First-principles data

crystal; symmetry; theory; electron band mass [m_e]
AgZnCoF6; Cc; r²SCAN+U; 37.00
chalcopyrite CuBSe2; -; r2SCAN; 0.44
MgAlNpO6; P-31c; r2SCAN; 26.00
Sr6As2PN; P21/c; r²SCAN+rVV10; 0.22
AcSc(PO4)2; P-3m1; r2SCAN; 1.20
KNa2YCl6; R3; r²SCAN+rVV10; 12.00
Na2MgMnO4; P2/m; r²SCAN+U; 2.00
C8H12ClN3O3S; P21; r²SCAN+rVV10; 4.50
C19H15NO2; P-1; r²SCAN+rVV10; 4.50
KSn4(PO4)3; R3c; r2SCAN; 1.70
C17H12Mn2O5; Pmn21; r²SCAN+rVV10; 16.00
CsSrMnCl6; C2; r²SCAN+U+rVV10; 11.00
Ba2Nb2O7; Cmc21; r2SCAN; 1.70
Bi2OS2; P4/nmm; r²SCAN+rVV10; 0.25
SrEu(CN2)I2; Cm; r2SCAN; 0.82
CePmCl5; P21/m; r²SCAN+U; 19.00